Computed values

compound, symmetry, functional, reflection dip wavelength λ_dip [nm], reflectivity at the dip [%]
LaScS2, R3m, DFT (r2SCAN), 400, 12
AgTi3S6, #163, DFT (r2SCAN), 400, 24
YTiIr2Ga, I-4m2, DFT (r2SCAN), 650, 45
SrGa2Sb2, #166, r2SCAN+rVV10, 400, 45